Calculated properties

Q: What does B2GP-PLYP-D3(BJ)//ωB97X-D3(BJ) give for the gas-phase bond fission of CClBrI yielding CClI + Br (remark: not checked against measurements)?
A: The bond dissociation energy at 0 K is 2.42 eV.